Calculated properties

When Mg5 Y1 (101) (P4/mmm) (16.7-Å-thick slab) is calculated with PBEsol (remark: doubtful), the density of states within about 0.2 eV of the Fermi level is 0.756 states/eV per atom. We ran rev-vdW-DF2 on Pd1 Ta2 (Fmmm) and found that its density of states within about 0.4 eV of the Fermi level is 0.775 states/eV per atom. When ordered PdIn0.5Ga0.5 (110) (P4/mmm) (6.5-Å-thick slab) is calculated with PBEsol, the work function is 4.68 eV. We ran r2SCAN on Al7 As3 P4 (C2) and found that its calculated widest gap near the Fermi level is 1.822 eV and its calculated gap between filled and empty levels is 1.822 eV. When Ga1 Rh6 V1 (P4/mmm) is calculated with r2SCAN+rVV10, the density of states within about 0.4 eV of the Fermi level is 0.817 states/eV per atom. We ran SevenNet-0 (machine-learned potential) on Pb4SnS3Se2 (Cm) (remark: without LO-TO splitting) and found that its top optical phonon is 192 cm-1. We ran r2SCAN+rVV10 on the Zn_{Cu} defect (4-fold site) in As4 Ca2 Cu3 Mg1 (P-4m2) (1 of 12 replaced) and found that its density of states within about 0.4 eV of the Fermi level is 0.119 states/eV per atom. When a neutral Au vacancy in AgAuSn (F-43m) (24-atom cell, from the pure elements) is calculated with HSE06 (remark: doubtful: it includes the strain energy of another functional's geometry), the defect formation energy is 0.83 eV. When the (010) surface plane of barium magnesium tetrafluoride (BaMgF4) (Cmcm) (7.2-Å-thick slab) is calculated with HISS+SOC, the ionization energy is 10.59 eV. When the Mn_{Co} defect (next to 4 Co and 4 Ir) in Co2 Ga1 Ir1 (F-43m) (1 of 16 replaced) is calculated with r2SCAN (remark: doubtful: it includes the strain energy of another functional's geometry), the substitution energy is -1.46 eV. When the V_{Ba} (q = 0) defect in SrSi2-type barium silicide (Ba-rich case, periodic cell with 48 atoms) is calculated with r2SCAN+SOC (remark: doubtful: it includes the strain energy of another functional's geometry), the defect formation energy is 3.11 eV. We ran r2SCAN on the Ir_{Cu} defect in roquesite (copper indium disulfide) (1 of 8 replaced) and found that its lattice constant a is 5.556 Å, its lattice constant c is 11.08 Å, its mean distance from the doped site to its 4 nearest neighbours is 2.307 Å and its change in volume per atom is 0.767 %. We ran PET-OMat-S (machine-learned potential) on the Sb_{Zn} defect in Ba2 Bi2 Zn1 (C2/c) (1 of 6 replaced) and found that its substitution energy is 1.18 eV. When Au2 Ba1 Sb1 Sn1 (100) (I-4m2) (9.4-Å-thick slab) is calculated with r2SCAN+D3(BJ)-ATM, the density of states within about 0.2 eV of the Fermi level is 0.462 states/eV per atom. We ran r2SCAN+rVV10 on the (010) surface of MnFeB2 (Amm2) (7.2 Å film) and found that its net moment is 1.19 μB/atom. When Al3 Au1 Pt2 Zr3 (10-10) (P-62m) (11.8-Å-thick slab) is calculated with HSE12s (remark: doubtful: it includes the strain energy of another functional's geometry), the surface energy is 2.17 J/m2.